An In atom (bonded to 6 O at 2.06 to 2.30 Å) in a-InGaZnO4 (cooling rate 270 K/ps) (defect-free, melt-quenched sample 2) was studied in HSE06 on r2SCAN geometries (remark: such values missed their lab check, which had only other elements; a learned potential made the glass), where its C_Q (e²qQ/h) of ¹¹⁵In equals 191 MHz.